formula & symmetry & method & static k value \\
\hline
GePtSe & Pca2_1 & r2SCAN & 24.4 \\
Al2Ga2GeO8 & C2/m & r2SCAN & 9.0 \\
Al2As4Ba2Mg & C2/m & r2SCAN and r2SCAN+rVV10 & 20.1 \\
Mn2Na2S3 & C2/c & r2SCAN and HSE06 & 8.0 \\
Ba6Mg11F34 & P-1 & r2SCAN & 8.6 \\
K3Na2LiTeO6 & Cc & r2SCAN & 9.8 \\
Cd2STe & I-42d & r2SCAN and r2SCAN+rVV10 & 10.1 \\
Cr3F8In2 & P-1 & r2SCAN+U+rVV10 and HSE06 & 7.5 \\